crystal	space group	method	electric field gradient V<sub>zz</sub> at Pt [×10²¹ V/m²]	electric field gradient asymmetry η at the platinum nucleus
VNi<sub>2</sub>PdPt	P2<sub>1</sub>/m	DFT (r2SCAN)	-6.25	0.08